Relaxed structures from a DFT study of the gas-phase ligand exchange Ir(acac)(CO)2 + GeH4 → IrH(CO)2 + GeH3OC(CH3)(CHC(CH3)(O)); acac: acetylacetonate

They can include metastable forms and fragments. Learned potentials proposed many of the starting structures.

A free molecule (5 C, 1 Ge, 10 H and 2 O atoms, singlet), relaxed in ωB97X-D3(BJ):
18
pbc="F F F"
C 1.056 0.939 -2.471
H 2.133 0.774 -2.306
H 0.763 0.532 -3.447
H 0.885 2.027 -2.452
C 0.26 0.267 -1.371
O -0.575 -0.595 -1.652
C 0.515 0.711 -0.01
H 1.268 1.487 0.139
C -0.203 0.317 1.083
C -0.005 0.962 2.428
H 0.283 0.196 3.165
H 0.757 1.752 2.399
H -0.963 1.392 2.763
O -1.152 -0.607 1.11
Ge -1.221 -2.203 0.22
H -2.35 -2.247 -0.803
H 0.176 -2.632 -0.23
H -1.628 -3.071 1.436

An intermediate (7 C, 1 Ge, 11 H, 1 Ir and 4 O atoms, singlet), relaxed in ωB97X-D3(BJ):
24
pbc="F F F"
Ir 0.243 1.133 -1.366
C 1.302 -2.807 0.355
H 0.648 -3.429 -0.276
H 2.318 -2.872 -0.062
H 1.295 -3.199 1.38
C 0.823 -1.376 0.276
O 0.93 -0.844 -0.867
C 0.304 -0.764 1.438
H 0.29 -1.369 2.344
C -0.224 0.528 1.54
C -0.772 1 2.864
H -0.297 1.956 3.132
H -1.851 1.192 2.75
H -0.616 0.27 3.668
O -0.314 1.402 0.61
C 0.479 0.918 -3.192
O 0.599 0.783 -4.319
C 1.991 2.04 -0.973
O 2.944 2.627 -0.797
Ge -2.026 0.24 -1.682
H -3.118 1.313 -1.508
H -0.414 2.532 -1.67
H -2.257 -0.835 -0.597
H -2.276 -0.437 -3.048
